Calculated properties

## CSi2UV2 in P4/mmm, No. 123
r²SCAN results
magnetic moment: 0.00 μB per atom

## YOF in R-3m
r²SCAN+rVV10 results
magnetic moment: 0.00 μB per atom

## Cu3Se2Tl in C2/m, No. 12
HSE06 results
magnetic moment: 0.00 μB per atom

## F5KSn2 in P3, No. 143
r²SCAN results
magnetic moment: 0.00 μB per atom

## ZrTaSe4 in P2/m
r²SCAN+rVV10 results
magnetic moment: 0.00 μB per atom

## ZrCu5Al7H in Cm
r²SCAN results
magnetic moment: 0.00 μB per atom

## CsSbO3 in P-31c
rev-vdW-DF2 results
magnetic moment: 0.00 μB per atom

## Cu2P2TlY in P-3m1, No. 164
r²SCAN results
magnetic moment: 0.00 μB per atom

## NOScZn in P3m1, No. 156
HSE06+D3 results
magnetic moment: 0.00 μB per atom

## Er8H8Li2S9 in R-3m, No. 166
r²SCAN results
remark: 4f moments left out
magnetic moment: 0.00 μB per atom

## Na8AuSc7O16 in C2/m
r²SCAN results
magnetic moment: 0.00 μB per atom

## H8Hf5Sn3 in P4/mmm, No. 123
r²SCAN results
magnetic moment: 0.00 μB per atom

## Hf2Ni2Pb in Cmmm, No. 65
r²SCAN results
magnetic moment: 0.00 μB per atom

## Li4AsCl in I41/amd
r²SCAN results
magnetic moment: 0.00 μB per atom

## KAcRh4As4 in P4/mmm
r²SCAN+rVV10 results
magnetic moment: 0.00 μB per atom

## BIn3Ir3 in P-62m, No. 189
r²SCAN results
magnetic moment: 0.00 μB per atom